Calculated properties

crystal, symmetry, case, functional, remark, result
SeZn, F4̄3m, "Na_Zn substitutional defect at a 30° Shockley partial with Se core, Burgers vector 1/6⟨112⟩, line along ⟨110⟩, glide plane (111), lowest core structure found, one defect per 16.0 Å of line", r2SCAN meta-GGA, -, "shortest interatomic distance to Na at the core in charge state +1 2.69 Å; Löwdin Q(Na), core site, charge state +1 0.63 e; core-centre distance of the minimum-energy site, charge +1 0.4 Å; percentage excess in Voronoi volume, in the pristine core, at its preferred site in charge state +1 -2.2 %"
a-Al₃O₃N, -, "one Ne atom, at one cell's bottleneck, in a ring of 5 Al, 1 N and 4 O atoms, centred 1.8 Å from the nearest atom of the undisturbed glass, closest contact Ne to O 2.22 Å", r2SCAN on r2SCAN+rVV10 geometries, not checked against measurements; a learned potential made the glass; bonds of the glass change, "permeation barrier (highest point on the lowest-barrier path through the glass, relative to the free gas) 2.30 eV; diffusion energy barrier ΔE_diff (top of the easiest pathway through the glass, with the lowest-energy site as zero) 1.33 eV"
gaseous Fe(CO)3(py), -, name: tricarbonyl(pyridine)iron, binary-encounter-Bethe (BEB) theory on Hartree-Fock orbitals with an ωB97M-V threshold, not checked against measurements, peak value of the total electron ionisation cross-section Q_ion 21.8 Å²; electron energy at which the ionization cross section peaks 90 eV
"amorphous multicomponent oxide with In, Ga and Zn cations in a mole ratio of 1:1:2", -, "Ga atom (bonded to 4 O; 2.93 Å from the defect) at an O vacancy holding one H (charge +1; as H on metal; the missing O was bonded to 2 Ga and 1 Zn; nearest metals Ga at 1.8 Å, Zn at 2.2 Å, Ga at 2.9 Å, Zn at 3.1 Å and Zn at 3.2 Å)", r2SCAN meta-GGA, "not checked against measurements; a learned potential made the glass; includes a lasting rearrangement of the glass; without the cell's charged background, about 0.2 eV higher per unit of positive charge; with the core hole its sign may differ", initial-state ΔBE(Ga 1s) vs. the Ga mean in the defect-free film 0.67 eV; initial-state Ga 1s core-level binding energy shift relative to the same atom in the defect-free structure 0.30 eV
α-Al2O3, R-3c, "Tc on Al's site, charge -1, spin 1/2, about C3 symmetry, nucleus: O with 4 Al at 1.83 to 2.01 Å, 4.4 Å from the atom with the most spin, mean of 3 alike", HSE06 hybrid DFT, -, ¹⁷O principal hyperfine coupling constant (smallest in magnitude) -1.17 MHz; principal component of A(¹⁷O) with the second-largest magnitude -1.18 MHz; oxygen-17 hyperfine interaction tensor eigenvalue farthest from zero -2.00 MHz; core-polarization contribution to the ¹⁷O isotropic hyperfine coupling constant 0.10 MHz
bare iridium (111) substrate, -, "band of the Ir-O stretch of O bonded to Ir and Ru (2 modes per cell) at the reacting site after the step RuO4 → RuO3* + O*, 1.0 nm² cell", DFT (PBEsol), not checked against measurements; the product may have lower forms, per-cell infrared absorption intensity for light polarized normal to the surface 2.4 km/mol
ScF3(100) at its fivefold site, -, "reaction Sc(NMe3)* + 3 F* → Sc vacancy + ScF3(NMe3)(g) at a top Sc atom (originally bonded to 5 F), 1.62 nm² cell", HSE06-D3(BJ)//r2SCAN+rVV10, not checked against measurements; includes a rearrangement of the surface; the vacancy's form may be peculiar to r2SCAN+rVV10, etch product desorption energy 5.89 eV
OH-terminated amorphous InGaZnO₄ (6.9 OH nm⁻²), -, "band of the bend of NH bonded to C and Si (the lower in wavenumber of 2 such; one mode per cell) at the reacting site before the step O-H* + O-SiH2(NHtBu)* → (O)2SiH2* + tBuNH2 (earlier: SiH2(NHtBu)2 binds at O-H and loses NHtBu as tBuNH2), 1.2 nm² cell", r2SCAN+rVV10, "one small patch, and a learned potential made the glass", contribution of the assigned motion to the band 62 %
a single H adatom on Nb(100), -, -, RPBE, the same calculation in r2SCAN+rVV10 missed its lab check on barriers, lowest hopping diffusion barrier 0.279 eV
MoSi2, I4/mmm, "Os migration by the vacancy mechanism, on Mo's site, paired with a vacancy of Mo, rich limits set by the pure elements or spontaneous vacancies, ignoring other compounds", r2SCAN meta-GGA, this method missed its lab check; may not be converged with the cell's size; an upper bound; diffusion in real samples may be far faster, "activation energy of diffusion with equilibrium vacancies, Mo-rich 10.11 eV; activation energy of diffusion with equilibrium vacancies, Si-rich 8.70 eV"
TeZn, -, "interstitial H next to Zn-site Al, charge 0, C3v symmetry, local vibrational mode: the 2nd highest of 3, a bend or wag of H across its bond to Al, 2-fold degenerate", PBEsol at r2SCAN's lattice, -, "harmonic vibrational frequency (64-site supercell, single k-point) 671 cm-1"
formation of NH₂NH* and H* from N₂H₄* on the Rh(111) slab with Cp preadsorbed at a surface density of 1.3 nm⁻², -, 1.57 nm² cell, rev-vdW-DF2, not checked against measurements, reaction energy at infinite separation of the adsorbed species -0.46 eV
β-Si₃N₄(0001) with NH₂ and NH coverages of 6.0 and 6.0 nm⁻², -, "band of the wag of NH2 bonded to Hf and Si (mixed with the twist of NH2 bonded to Hf and Si; the highest in wavenumber of 4 such; one mode per cell) at the reacting site after the step N-H* + HfBr4 → N-HfBr3* + HBr, 1.5 nm² cell", rev-vdW-DF2, such values missed their lab check in r2SCAN+rVV10; the product may have lower forms, wave number (harmonic) 1048 cm-1
Si vacancy defect near the (001) Si/Si₂N₂O interface, -, "3.5 Å into the Si from interface 1, at a site bonded to 4 Si", r2SCAN meta-GGA, one site in one model; one charge is only metastable; a nearby site is lower; a lower state of another sort isn't counted; a broken-symmetry spin state; the same calculation in HSE06 missed its lab check, thermodynamic transition level ε(+2/+1) relative to the Si valence band maximum -0.33 eV; thermodynamic transition level ε(-1/-2) relative to the Si valence band maximum 0.86 eV
3C-CSi, -, "Si-site vanadium, in its lowest form at each charge", HSE06 hybrid DFT, a charge isn't stable at this strain; not checked against measurements, "Ev-referenced 0/-1 charge-state transition energy at -2% biaxial strain in the (001) plane, most favourable orientation 2.158 eV"
"amorphous multicomponent oxide with In, Ga and Zn cations in a mole ratio of 3:1:1", -, "O atom (bonded to 2 In and 1 Ga; 3.93 Å from the defect) at interstitial H (charge -1; as a hydroxyl; nearest metals Zn at 2.3 Å, In at 2.5 Å, Zn at 2.5 Å, In at 2.7 Å and In at 3.0 Å)", LAK on r2SCAN geometries, "such values missed their lab check; a learned potential made the glass; metals trap two of the electrons, and in HSE06 such forms are almost never as stable as charge +1", C_Q (e²qQ/h) of ¹⁷O -3.64 MHz